HSE predicts that double perovskite LiSr2ReO6 [I4/m, No. 87] has a theoretical band-gap energy of 3.29 eV.

HSE gives RbYSe2 [R-3m, No. 166] a theoretical band-gap energy of 2.77 eV.

r²SCAN gives Rh2TlBi [P-6m2, No. 187] a theoretical band-gap energy of 0.00 eV.

HSE06+D3 gives Na2Se [P63/mmc] a theoretical band-gap energy of 2.71 eV.

r2SCAN+U+rVV10 predicts that Tl2CuCoCl6 [I4/m, No. 87] has a theoretical band-gap energy of 0.59 eV.

r²SCAN predicts that Ta2Be2B2H [P-6m2] has a theoretical band-gap energy of 0.00 eV.

r2SCAN+U predicts that MgMn2Cl6 [P4_2/mnm, No. 136] has a theoretical band-gap energy of 4.40 eV.

HSE06+D3 gives LuOF [R-3m] a theoretical band-gap energy of 6.41 eV.